Simulation summary

We ran LDA on C8H10N2O3 [Cc] (at 4 GPa) and found that its theoretical E_g is 2.2 eV.
We ran HSE06 on CoNiAgAl3 [I4/mmm] (I4/mmm order with 100% unlike pairs) and found that its DOS within ~0.4 eV of E_F is 0.395 states/eV per atom.
When CaScIn6 [P4/mmm] is calculated with r2SCAN, the V/N is 24 A^3/atom.
We ran MACE-MPA-0 (machine-learned potential) on Pt2RuAl4 [R3m] (remark: without LO-TO splitting) and found that its highest optical phonon frequency at Γ is 328 cm^-1.
When TaRhNiZn [I-4m2] is calculated with PET-OMat-S (machine-learned potential), the lowest zone-center optical phonon frequency (negative if imaginary) is 122.3 cm^-1.
We ran r2SCAN on VPd4Au3 [Fmmm] (-3% (001) biaxial strain) and found that its lattice parameter along the a axis is 5.517 Å, its lattice parameter b is 5.522 Å, its c is 16.32 Å, its theoretical density is 14.27 g/cm^3, its average nearest-neighbour interatomic distance is 2.755 Å and its minimum first-shell coordination distance d_min of V is 2.754 Å.
We ran CAM-B3LYP on Sc2S2Se [R-3m] and found that its theoretical E_g is 5.5 eV.
We ran r2SCAN+D4 on carbon diselenide [P42/mnm] (under 3 GPa) (remark: doubtful) and found that its harmonic average of the effective mass of holes over crystal directions is 0.542 m_e.
When CuAgIn2S3Te [Cm] is calculated with PBEsol, the V/N is 24 A^3/atom.
When VNi2Si2 [I4/mmm] is calculated with PBEsol, the formation energy is -0.5 eV atom⁻¹.
When Sn3Cd3STe5 [Cm] is calculated with PBEsol, the V/N is 28 A^3/atom.
When HfFeSb [P63mc] is calculated with LDA (remark: doubtful: it includes the strain energy of another functional's geometry), the formation energy is -0.5 eV atom⁻¹.
We ran HLE17 on Sc4AsSe3 [Cmmm] (ε_[010] = -1.5%, uniaxial) and found that its theoretical E_g is 0.0 eV.
We ran HLE16 on Rb2KAg3Sb2 [R-3m] (remark: doubtful) and found that its electron effective mass m* is 0.30 m_e.
We ran PBEsol on dibarium ferrite [P4/mmm] (remark: not the ground state; doubtful) and found that its bulk modulus B_0 is 122 GPa.
When HfFe2B2 [I4/mmm] (ε_biax = +1.5% in the (001) plane, all other strains zero) is calculated with PBEsol, the theoretical E_g is 0.0 eV.
When SmMn2Sn2 [I4/mmm] (with the lattice vectors of SmMn2Ge2) is calculated with PBEsol+U, the magnetic moment per atom is 1.8 μ_B/atom.
When ScHf3C2Se2 [P3m1] (on the lattice of ScHf3C2S2) is calculated with r2SCAN, the theoretical E_g is 0.0 eV.
When Ag2GeS3 [Cm] is calculated with PBEsol, the formation energy is -0.1 eV atom⁻¹. In experiments on Ag2GeS3 (Cmc21), the formation enthalpy is -198 kJ/mol (298 K, EMF).
When Zr2Si [P4/nmm] is calculated with PBEsol, the formation energy is -0.7 eV atom⁻¹. Experimentally, Zr2Si (I4/mcm) has a formation enthalpy of -210 kJ/mol (298 K).
When AlAu3O6 [C2/m] (ε_[010] = +0.5%, uniaxial) is calculated with DD-r2SCANH, the theoretical E_g^dir is 2.642 eV.
We ran r2SCAN on CdPd5Zn2 [P42/mmc] and found that its theoretical density is 10.69 g/cm^3, its average nearest-neighbour interatomic distance is 2.647 Å, its lattice parameter along the a axis is 6.300 Å and its c is 6.072 Å.
We ran r2SCAN on 4H-GeC [P63mc] (-4.5% uniaxial strain along [0001]) and found that its mean lateral strain ε_lat is 0.527 %.
When CoCu3 [Pm-3m] (↑↑↓↓) is calculated with WC, the magnetic moment per atom is 0.0 μ_B/atom.